With DFT-r2SCAN, we obtain for V3GaO8 [Cm] (-3.6% uniaxial strain along [010], other dimensions held) a mean nearest-neighbor separation of 1.761 Å, a d_min(O–first shell) of 1.651 Å and a longest O–neighbour distance in the first coordination sphere of 2.255 Å.

With DFT-r2SCAN, we obtain for CsAgF2 [R-3m] (on the lattice of RbAgF2) a mean nearest-neighbor separation of 2.187 Å and a Cs-site bond length averaged over the 6 nearest neighbours of 2.781 Å.

With DFT-r2SCAN, we obtain for Sn2Si3 [Cm] (on the lattice of Ge2Si3) a mean nearest-neighbor separation of 2.316 Å and a Sn-site bond length averaged over the 4 nearest neighbours of 2.541 Å.

With DFT-r2SCAN, we obtain for Ti2PdNi3Al2 [P-4m2] (+3% shear strain between [001] and [100]) a mean nearest-neighbor separation of 2.507 Å, a d_min(Pd–first shell) of 2.552 Å and a longest Pd–neighbour distance in the first coordination sphere of 2.641 Å.